First-principles data

Calculations on TaCuAl intermetallic [Amm2] with r2SCAN meta-GGA yield a density of states within about 0.4 eV of the Fermi level of 0.523 states/eV per atom.
With PW91, we obtain for V substituting for Ti in C54 TiSi2 [Fddd] (25% V) a density of states within about 0.4 eV of the Fermi level of 0.329 states/eV per atom.
With DFT (PBE), we obtain for PbGe3 [P-4m2] a density of states within about 0.4 eV of the Fermi level of 0.161 states/eV per atom.
With r2SCAN meta-GGA, we obtain for CaCu5-type LaCu5 a density of states within about 0.4 eV of the Fermi level of 0.594 states/eV per atom.
With r²SCAN+rVV10, we obtain for GeSSe [P-3m1] a density of states within about 0.4 eV of the Fermi level of 0.147 states/eV per atom.
Calculations on neutral Pt on the Se site (site 2 of 4) in Pt5S2Se8 [P-3m1] (45-site supercell) with DFT-LDA yield a density of states within about 0.4 eV of the Fermi level of 0.237 states/eV per atom.
With r²SCAN+D3(BJ), we obtain for P substituting for S (next to 3 Mo) in TiMoS2Te2 [P3m1] (1 in 8) a density of states within about 0.4 eV of the Fermi level of 0.392 states/eV per atom.
Calculations on O substituting for N in VN [P63/mmc] (12.5% O) with DFT (PBEsol) yield a density of states within about 0.4 eV of the Fermi level of 0.362 states/eV per atom.
With DFT (PBEsol), we obtain for Cd7Ag intermetallic [Fm-3m] a density of states within about 0.4 eV of the Fermi level of 0.359 states/eV per atom and a highest zone-centre vibration of the computed cell of 144.0 cm⁻¹.
With DFT (PBEsol), we obtain for a neutral vacant Si site (site 2 of 2) in WMoSi2C4 [P3m1] (32-site supercell) a density of states within about 0.4 eV of the Fermi level of 0.425 states/eV per atom.
With DFT (PBE), we obtain for neutral Ti on the Zr site in zirconium titanium silicide ZrTiSi2 [Pmc2_1] (32-site supercell) a density of states within about 0.4 eV of the Fermi level of 0.381 states/eV per atom.
With r2SCAN meta-GGA, we obtain for a neutral vacant Ir site in tungsten ruthenium iridium oxide WRuIr2O8 [Cmmm] (24-site supercell) a density of states within about 0.4 eV of the Fermi level of 0.359 states/eV per atom.
Calculations on fluorite-type CoSi2 [Fm-3m] with DFT (PBE) yield a density of states within about 0.4 eV of the Fermi level of 0.364 states/eV per atom.
With revPBE, we obtain for a nanosheet of copper aluminum sulfide CuAl2S4 a density of states within about 0.4 eV of the Fermi level of 0.372 states/eV per atom.
Calculations on a substitutional Zr impurity at the Nb site in niobium vanadium nitride NbVN2 [P-6m2] (dopant: Zr, 25%) with r2SCAN meta-GGA (remark: doubtful) yield a density of states within about 0.4 eV of the Fermi level of 0.286 states/eV per atom.
Calculations on In substituting for Mo in NbMoSe4 [P-6m2] (1 in 4) with rev-vdW-DF2 yield a density of states within about 0.4 eV of the Fermi level of 0.710 states/eV per atom.